With r²SCAN, we obtain for an O atom (bonded to 3 In at 2.04 to 2.11 Å) in low-density non-crystalline InGaZnO4 (mass density 5.24 g/cm³) (quenched sample no. 4, free of defects) (remark: such values missed their lab check; a learned potential made the glass) a quadrupole coupling C_Q of ¹⁷O of 5.09 MHz and a field-gradient asymmetry η of 0.34.